* delafossite LaCuO2 in R-3m: GW (G0W0 from r²SCAN) computed Eg 3.41 eV
* cubic MgAgCuIn in F-43m, (110) surface, 6.9 Å film: r2SCAN meta-GGA computed Eg 0.00 eV
* tungsten ditelluride (WTe2), 2D sheet: GGA-PBEsol computed Eg 1.22 eV
* trigonal Hf3ZrC2Sn2 in P3m1, (11-20) surface, 6.6 Å film: HSE06 hybrid DFT computed Eg 0.00 eV
* monoclinic CeRuSn in C2/m, (001) surface, 19.2 Å film: HSE06 hybrid DFT computed Eg 0.00 eV
* tetragonal InSn3 in I4/mmm, (100) surface, 9.3 Å film: HSE06 hybrid DFT computed Eg 0.00 eV
* Rh2AsBi in P21/c, (100) surface, 7.6 Å film: MVS computed Eg 0.00 eV
* Cu2HfS3 in C2/m: r2SCAN meta-GGA computed Eg 0.80 eV
* orthorhombic InAl3AsP3 in Pmm2: GGA-PBEsol computed Eg 1.31 eV
* trigonal FeCo3Pd2 in P-3m1, (10-10) surface, 9.1 Å film: HSE06 hybrid DFT computed Eg 0.00 eV
* tetragonal Nb4Mn5Al in P4/mmm, (110) surface, 8.6 Å film: HSE06 hybrid DFT computed Eg 0.00 eV
* orthorhombic yttrium orthoaluminate, (001) surface, 7.7 Å film: HSE12 computed Eg 5.43 eV
* monoclinic Mg2Zn2Se3Te in Cm, (010) surface, 4.2 Å film: HSE06 hybrid DFT computed Eg 3.63 eV
* tetragonal PdAu2In in I-4m2: optB86b-vdW computed Eg 0.00 eV
* tetragonal K2CuO2 in I4/mmm, (100) surface, 7.7 Å film: GGA-PBEsol computed Eg 0.00 eV
* CaC2-type barium peroxide, (100) surface, 15.1 Å film: HSE12 computed Eg 3.50 eV
* tetragonal Hf3Ru2Ni in P4/mmm: HSE06 hybrid DFT computed Eg 0.00 eV
* tetragonal La2NiGa10 in I4/mmm: GGA-PBEsol computed Eg 0.00 eV
* Ca2TiGeO6 in I4/m: HSE06 hybrid DFT computed Eg 4.65 eV
* SnGeBi4Te8 in Cm, sheet, 1 layer: HSE06@PBE computed Eg 0.52 eV
* orthorhombic FeZn2Al4Ga2 in Amm2: MS-B86bl computed Eg 0.00 eV
* cubic RuCoCuAl in F-43m: HSE06 hybrid DFT computed Eg 0.00 eV
* orthorhombic Ta2NbP in Cmcm, (010) surface, 14.4 Å film: HSE06 hybrid DFT computed Eg 0.00 eV
* monoclinic BaGaTaO5 in C2/c, (110) surface, 10.7 Å film: r2SCAN meta-GGA computed Eg 4.19 eV
* rhombohedral In3Ga2P4Sb in R3m, (11-20) surface, 4.1 Å film: N12-SX computed Eg 2.32 eV
* CaMn2NP, (100) film, about 7 Å thick (on the ordered crystal's own axes), with Zn for the outermost Mn: HSE12s computed Eg 0.00 eV
* Fe2PdNi in I4/mmm, (100) surface, 3.6 Å film: rMS-RPBEl computed Eg 0.00 eV
* cubic ZrBi in P213, (001) surface, 11.5 Å film: r²SCAN+rVV10+SOC computed Eg 0.00 eV
* cubic TaRuCoZn in F-43m, (110) surface, 16.9 Å film: HSE06 hybrid DFT computed Eg 0.00 eV
* orthorhombic ordered Ta0.5Nb0.5Pd2 in Cmmm: MS-B86bl computed Eg 0.00 eV
* orthorhombic Nb5Co6Pt in Immm: HISS computed Eg 0.00 eV
* tetragonal Zr3Fe2Cu in P4/mmm: HSE06 hybrid DFT computed Eg 0.00 eV